Computed values

[r2SCAN] RhIr5B4 (C2/m): nearest neighbours (Ir–B) = 2.05 Å, nearest neighbours (Rh–B) = 2.23 Å
[r2SCAN] Sr2Zn5In (Cmcm): states at the Fermi level per eV per atom of its element (Sr 4d) = 0.83, states at the Fermi level per eV per atom of its element (Zn 3d) = 0.007, states at the Fermi level per eV per atom of its element (In 5s) = 0.027, states at the Fermi level per eV per atom of its element (In 5p) = 0.76
[r2SCAN+rVV10] K3Pm2SmTe6 (C2/m): hole mass (along b) = 0.39 m_e, hole mass (along a) = 0.39 m_e, hole mass (normal to the ab plane) = 2.0 m_e
[r2SCAN] Mo5Ge3 (I4/mcm): nearest neighbours (Ge–Ge) = 2.48 Å, nearest neighbours (Mo–Mo) = 2.48 Å, nearest neighbours (Mo–Ge) = 2.58 Å
[r2SCAN] FePd2 (P-3m1): energy of formation = -0.11 eV/atom
[r2SCAN] CaCuSi2 (Cmcm): theoretical band gap = 0.00 eV
[r2SCAN+U] K2CrH2F8 (P21/c): electrons per atom (filled shells, K 3p) = 6.0, band centre from the valence band top (filled shells, K 3p) = -10.20 eV, electrons per atom (filled shells, Cr 3d) = 3.7, band centre from the valence band top (filled shells, Cr 3d) = -3.14 eV, electrons per atom (filled shells, H 1s) = 0.3, band centre from the valence band top (filled shells, H 1s) = -6.48 eV
[r2SCAN] NdCrOS2 (C2/m) (remark: 4f levels left out; 4f moments left out): gap slope with pressure = 24.6 meV/GPa, theoretical gap slope with log volume = -2.84 eV, log moment slope with log volume = 0.32, hydrostatic bulk modulus = 115 GPa
[r2SCAN shifted to the HSE06 gap+SOC] Bi2SiO5 (bismuth metasilicate) (C2/c): refractive index at 589 nm (perpendicular to the bc plane) = 2.24, refractive index at 589 nm (along b) = 2.25, refractive index at 589 nm (along c) = 2.29
[r2SCAN+rVV10 shifted to the HSE06 gap] CuInI2Br2 (P1): theoretical onset above band gap = 0.07 eV, onset of direct absorption at 10 per μm = 3.07 eV, direct absorption at 589 nm = 0.00 per μm, efficiency of an ideal solar cell 0.5 μm thick by direct absorption = 11.4 %
[r2SCAN] TaNbMoFe (F-43m): sizes of spin moments (with spin-orbit coupling, Fe) = 1.61 μB
[r2SCAN+rVV10] FrBiCdCl6 (P312): field gradient Vzz (Cd) = -0.43 ×10²¹ V/m², field gradient's asymmetry (Cd) = 0.00, field gradient Vzz (Cl) = -8.11 ×10²¹ V/m², field gradient's asymmetry (Cl) = 0.69, quadrupole coupling size (Cl) = 16.0 MHz, highest NQR line (Cl) = 8.62 MHz